PBEsol gives tetragonal CoMn3Sn8 (P422, #89) (remark: doubtful) a calculated bandgap of 0.0 eV.

r²SCAN+D3(BJ) gives orthorhombic Al2As2In3Sb3 (Imm2, #44) a calculated bandgap of 0.5 eV.